Calculated properties

wurtzite aluminum nitride, Ti_Al–H_i complex by PBE0 => (2+/0) defect level above the top of the valence band 2.65 eV, (0/1-) defect level above the top of the valence band 4.54 eV, (1-/2-) defect level above the top of the valence band 5.97 eV
Heusler Ru2TiSn in Fm-3m, In_Sn by r2SCAN with HSE06 band edges (remark: Its formation energy is below zero at every Fermi level, so either the crystal takes up this defect in bulk, or a competing phase that would limit it isn't listed) => (0/1-) defect level above the top of the valence band 0.00 eV, (0/1-) defect level below the bottom of the conduction band 0.67 eV
Mg2Te2O7 in Cm, Cl_O, site 4b, x/a = 0.39, y/b = 0.19, z/c = 0.68 by r2SCAN with HSE06 band edges => (1+/1-) defect level above the top of the valence band 2.38 eV, (1+/1-) defect level below the bottom of the conduction band 2.11 eV
indium monotelluride in R-3m, Br_Te by r2SCAN+rVV10 with HSE06 band edges => (1+/1-) defect level above the top of the valence band 0.77 eV, (1+/1-) defect level below the bottom of the conduction band 0.19 eV
ErMoO4F in P2_1/c, Mo_Er by r2SCAN with HSE06 band edges (remark: 4f levels left out) => (0/1-) defect level above the top of the valence band 4.71 eV, (0/1-) defect level below the bottom of the conduction band 0.53 eV
silver fluorosulfate in P2_1, N_O, 2a (0.06, 0.27, 0.75) by HSE06 (remark: further charges may be stable) => (0/1-) defect level above the top of the valence band 1.67 eV, (0/1-) defect level below the bottom of the conduction band 2.72 eV
magnesium peroxide in Pa-3, C_O by HSE06 => (2+/1+) defect level above the top of the valence band 0.56 eV, (2+/1+) defect level below the bottom of the conduction band 5.79 eV
spinel CdSc2Se4, Cd_Se by HSE06 => (2+/1+) defect level above the top of the valence band 1.30 eV, (2+/1+) defect level below the bottom of the conduction band 0.06 eV, (1+/0) defect level above the top of the valence band 1.34 eV, (1+/0) defect level below the bottom of the conduction band 0.01 eV
zircon-type hafnium silicate, Mo_Si by r2SCAN with HSE06 band edges => (2+/1+) defect level above the top of the valence band 2.98 eV, (2+/1+) defect level below the bottom of the conduction band 4.27 eV, (1+/0) defect level above the top of the valence band 3.77 eV, (1+/0) defect level below the bottom of the conduction band 3.47 eV, (0/1-) defect level above the top of the valence band 5.21 eV, (0/1-) defect level below the bottom of the conduction band 2.03 eV
barium disilicate in C2/c, Cr_Si, crystallographic site 8f, atomic coordinates (0.07, 0.11, 0.77) by r2SCAN with HSE06 band edges => (1-/2-) defect level above the top of the valence band 5.92 eV, (1-/2-) defect level below the bottom of the conduction band 0.65 eV
α-quartz silica in P3_221, B_Si–B_Si complex by r²SCAN => (1-/2-) defect level above the top of the valence band 3.10 eV
GeSiS3 in P2_1/c, S_i by HSE06 => (2+/0) defect level above the top of the valence band 0.69 eV, (2+/0) defect level below the bottom of the conduction band 2.20 eV, (0/2-) defect level above the top of the valence band 1.36 eV, (0/2-) defect level below the bottom of the conduction band 1.54 eV